Compound & Symmetry & System & Theory & Energy gain of the trapped state over the delocalized state [eV] & Energy level above the valence band maximum [eV] & Lattice distortion energy [eV] & Hopping activation energy Ea [eV] \\
\hline
La2O2(O2) & C2/m & self-trapped hole & r2SCAN & 0.96 & 2.10 & 1.14 & 0.33 \\